With AM05, we obtain for Pt2HfTaTe8 (P2/m) (remark: doubtful: it relaxed to a cell whose proportions differ from the given one's by over 8%) a formation energy of -0.3 eV per atom.

With DFT (LDA), we obtain for SnSi3C4 (P-43m) (-3.6% uniaxial strain along [111]) a volume of 11 Å³ per atom.